First-principles data

CoNi5 [Cmmm]
functional: PET-OMat-S (machine-learned potential)
average volume per atom: 10.8 Å3/atom

CdMgSSe [Pmm2], under 1.5 GPa pressure
functional: PET-OMAD-S (machine-learned potential)
average volume per atom: 24.6 Å3/atom

intermetallic TiAgAl5 [P4/mmm]
functional: SCAN
average volume per atom: 16.7 Å3/atom

C2SiSnV4 [P-6m2]
functional: PBEsol
average volume per atom: 12.0 Å3/atom

BaCd2O3 (barium cadmium oxide) [P-3m1]
functional: LDA
average volume per atom: 14.6 Å3/atom

L11 PtCu [R-3m]
functional: optB88-vdW
average volume per atom: 14.1 Å3/atom

Li3CuCl4 (lithium copper chloride) [I-42m]
functional: HSE06
average volume per atom: 20.4 Å3/atom

CdGaSbSe [R3m]
functional: r2SCAN
average volume per atom: 28.9 Å3/atom